First-principles data

Q: What does HISS give for a C vacancy near the interface of SiO2 on 4H-SiC(11-20) (on the 4H-SiC side, 3.8 Å from interface 2, site with 4 Si nearest neighbors) (remark: one site in one model; includes a wider rearrangement of the stack; the carrier is trapped on other atoms nearby; the same calculation in HSE06 missed its lab check)?
A: The (0/-2) charge transition level above the VBM of 4H-SiC is 3.24 eV.

Q: What does HISS give for an O vacancy near where Al$_{2}$O$_{3}$ meets the (0001) face of 4H-SiC (2.9 Å deep in a-Al$_{2}$O$_{3}$ on Si-face 4H-SiC (0001), interface 1, 3 Al neighbours) (remark: one site in one model; a metastable level in HSE06; includes a wider rearrangement of the stack; not converged with the cell's size; a lower structure may be missing; the same calculation in HSE06 missed its lab check)?
A: The (+2/+1) charge transition level above the VBM of 4H-SiC is 3.21 eV.